Simulation summary

DFT-PBEsol gives ZrTiPt in I4mm, no. 107 an electronic DOS in a window of about ±0.2 eV centered on the Fermi energy of 0.570 states/eV per atom, an average electron speed at the Fermi level of 4.657 10⁵ m/s, a Hill-averaged shear modulus G<sub>H</sub> of 63.44 GPa, a Young's modulus (Voigt–Reuss–Hill average) of 168.2 GPa, a single-crystal elastic constant C11 of 248.3 GPa and a single-crystal elastic constant C12 of 119.4 GPa.

DFT (LDA) predicts that NbO in Pm-3m (+1% uniaxial strain along [111]) has an electronic DOS in a window of about ±0.2 eV centered on the Fermi energy of 0.400 states/eV per atom, a strain-induced change in total energy of 1.043 meV atom⁻¹ and an applied uniaxial stress (σ > 0 for tension) of 2.884 GPa.